DFT results

## YRu2P2 (I4/mmm, No. 139), (100) facet, 8.0 Å film
DFT (PBEsol) results
density of states within about 0.2 eV of the Fermi energy: 0.566 states/eV per atom

## MnFeB2, (100) film, about 7 Å thick (on the ordered crystal's own axes)
DFT (PBEsol) results
density of states within about 0.2 eV of the Fermi energy: 0.496 states/eV per atom
spin polarization P close to the Fermi level: -55.37 %
highest spin magnetic moment among all atomic sites: 2.477 Bohr magnetons

## Ni3Ga4 (C2/m), (001) surface, 13.7 Å film
DFT (PBE) results
density of states within about 0.2 eV of the Fermi energy: 0.501 states/eV per atom

## GeSe2 (P-3m1, No. 164), free-standing 2D crystal, 3 layers
DFT (r2SCAN) results
density of states within about 0.2 eV of the Fermi energy: 0.161 states/eV per atom

## Hf2S (P63/mmc, No. 194), (10-10) facet, 5.8 Å film
DFT (PBEsol) results
density of states within about 0.2 eV of the Fermi energy: 1.207 states/eV per atom

## PtPdNi2Si2 (P3m1)
DFT (PBEsol) results
density of states within about 0.2 eV of the Fermi energy: 0.403 states/eV per atom

## B2 FeAl, (110) facet, 4.1 Å film
DFT (LDA) results
density of states within about 0.2 eV of the Fermi energy: 0.917 states/eV per atom
spin polarization P close to the Fermi level: -52.98 %
highest spin magnetic moment among all atomic sites: 2.428 Bohr magnetons

## MnFe2 (Fmmm), (001) surface, 17.8 Å film
DFT (PBE) results
density of states within about 0.2 eV of the Fermi energy: 1.145 states/eV per atom
spin polarization P close to the Fermi level: 37.69 %
highest spin magnetic moment among all atomic sites: 2.338 Bohr magnetons

## L10 NiMn (P4/mmm, No. 123), (110) facet, 12.3 Å film
DFT (PBE) results
density of states within about 0.2 eV of the Fermi energy: 0.649 states/eV per atom
spin polarization P close to the Fermi level: -39.31 %
highest spin magnetic moment among all atomic sites: 3.751 Bohr magnetons

## Li (Fm-3m), (110) surface, 10.7 Å film
DFT (PBE) results
density of states within about 0.2 eV of the Fermi energy: 0.522 states/eV per atom

## NaTl-type LiZn, (111) facet, 3.5 Å film
DFT (PBE) results
density of states within about 0.2 eV of the Fermi energy: 0.268 states/eV per atom

## TaWS4 (Pmma), sheet, 2 layers
PBE+rVV10L results
density of states within about 0.2 eV of the Fermi energy: 0.436 states/eV per atom

## MgPb (C2/m, No. 12), (001) facet, 16.1 Å film
DFT (PBE) results
density of states within about 0.2 eV of the Fermi energy: 0.396 states/eV per atom

## MnP, thin (001)-oriented layer, about 9 Å thick, with Te for the outermost P
PW91 results
density of states within about 0.2 eV of the Fermi energy: 0.626 states/eV per atom
spin polarization P close to the Fermi level: -47.23 %
highest spin magnetic moment among all atomic sites: 2.432 Bohr magnetons

## HfSnSe2Te2 (Pm, No. 6), free-standing 2D crystal, 2 layers
rev-vdW-DF2 results
density of states within about 0.2 eV of the Fermi energy: 0.221 states/eV per atom

## L10 IrV (P4/mmm)
vdW-DF-cx results
density of states within about 0.2 eV of the Fermi energy: 1.057 states/eV per atom
avg. Fermi velocity v_F: 4.577 10⁵ m/s

## Y2In (P63/mmc, No. 194)
DFT (PBE) results
density of states within about 0.2 eV of the Fermi energy: 1.299 states/eV per atom

## NaZnSb (P4/nmm, No. 129), (100) facet, 11.0 Å film
LDA (VWN) results
density of states within about 0.2 eV of the Fermi energy: 0.087 states/eV per atom

## fcc La (Fm-3m), (001) surface, 7.7 Å film
DFT (LDA) results
density of states within about 0.2 eV of the Fermi energy: 1.418 states/eV per atom

## Cd, thin (001)-oriented layer, about 11 Å thick
optB86b-vdW results
density of states within about 0.2 eV of the Fermi energy: 0.409 states/eV per atom

## orthorhombic NiSi (Pnma, No. 62), (001) facet, 5.5 Å film
DFT (PBE) results
density of states within about 0.2 eV of the Fermi energy: 0.567 states/eV per atom

## 2H-TaS2, free-standing 2D crystal, 3 layers
LDA (VWN) results
density of states within about 0.2 eV of the Fermi energy: 0.756 states/eV per atom

## Nb2Cr2CN (P4mm), (110) surface, 8.5 Å film
RPBE results
remark: doubtful
density of states within about 0.2 eV of the Fermi energy: 0.615 states/eV per atom

## L12 Fe3Ni (Pm-3m, No. 221)
revPBE results
density of states within about 0.2 eV of the Fermi energy: 1.315 states/eV per atom
spin polarization P close to the Fermi level: 9.26 %
highest spin magnetic moment among all atomic sites: 1.989 Bohr magnetons